First-principles data

Within RPBE//rev-vdW-DF2, SiFI3 adsorbed on Ni-terminated δ-Ni2Si(100) (axes b < a < c) (remark: the same calculation in rev-vdW-DF2 missed its lab check) is found to have a chemisorption or physisorption energy (negative if bound) of -0.47 eV and a formation energy relative to HF(g), SiH4(g), HI(g) and H2(g) of -3.28 eV.
The initial uptake of bis(ethylcyclopentadienyl)ruthenium after the inhibitor (dimethylamino)trimethylsilane (100 Pa; a full layer wherever it stays) on TiN(111), with a full layer of O in the places of the next N, and H on one O in three versus methylated amorphous SiO2 (a model of SiOCH), with 2.8 Si-CH3 and 1.4 OH per nm² (precursor at 10 Pa) was studied in transition-state theory on r2SCAN+rVV10 (no better than guessing on published processes) (remark: this method missed its lab check on sticking probabilities; first steps on ideal surfaces, not a film's selectivity; one patch of a glass that a learned potential made; the limits are for a further step that takes 1 s or no time; the slab may have a lower form; this approach missed its lab check on selectivity; uptake on oxidised TiN is rough), where its lower limit of log10 of the uptake rate on oxidised TiN over that on SiOCH at 150 °C equals 12.3 and its upper bound on log10(rox-TiN/r_SiOCH) at 150 °C equals 28.9.